Simulation summary

[r2SCAN ΔSCF on r2SCAN+rVV10 geometries] amorphous InGaZnO4 with 6.9 OH groups/nm², Cl atom (in BCl; bonded to B) of the adsorbed product of the step O-H* + O-BCl2* → (O)2BCl* + HCl (earlier: BCl3 binds at O-H and loses Cl as HCl), coverage 0.86 per nm² (remark: not checked against measurements; one small patch, and a learned potential made the glass; the surface is metastable, as it has a lower form; the product may have lower forms): core-level Cl 2p3/2 binding-energy shift (relative to Cl bonded to B in gaseous BCl3) = -2.84 eV, initial-state part of the Cl 2p3/2 shift (relative to Cl bonded to B in gaseous BCl3) = -1.68 eV, final-state (screening) part of the Cl 2p3/2 shift (relative to Cl bonded to B in gaseous BCl3) = -1.16 eV